Computed values

Q: What does SevenNet-l3i5 (machine-learned potential) give for orthorhombic Zr2TiPd3GeSi2 (Imm2)?
A: The formation energy per atom is -0.71 eV per atom.

Q: What does r2SCAN+rVV10 give for a substitutional silicon impurity at the tin site in cubic Sc-Pd-Cu-Sn compound ScPdCuSn (F-43m) (1 in 8)?
A: The substitution energy E_sub is 0.19 eV.

Task: estimate the SOGGA result for the (100) surface of CaRh2Ge2 (P4/nmm) (4.2 Å film).
Answer: calculated bandgap 0.00 eV

Task: estimate the DFT-PBEsol result for the (001) surface of orthorhombic barium gold germanide BaAuGe2 (Cmcm) (8.9 Å film).
Answer: vacuum work function 3.53 eV

Q: What does hybrid DFT (HSE06) give for a substitutional zinc impurity at the mercury site in monoclinic HgCN2 (P2_1/c) (12.5% Zn)?
A: The calculated maximum gap around the Fermi energy is 3.017 eV and the calculated HOMO-LUMO gap is 3.017 eV.

Q: What does DFT (LDA) give for a neutral iridium antisite on the aluminum site in tetragonal Ir-In-Al compound Ir3InAl2 (P4/mmm) (24-atom cell, from the pure elements) (remark: doubtful: it includes the strain energy of another functional's geometry)?
A: The formation energy is 3.51 eV.

Task: estimate the DFT (r2SCAN) result for a substitutional lithium impurity at the gallium site (site 1 of 2) in tetragonal Mg-Ga compound MgGa3 (I4/mmm) (3.7% Li).
Answer: density of states within about 0.4 eV of the Fermi energy 0.346 states/eV per atom

Q: What does DFT (r2SCAN) give for rhombohedral CuCNSe (R3m)?
A: The calculated bandgap is 2.16 eV.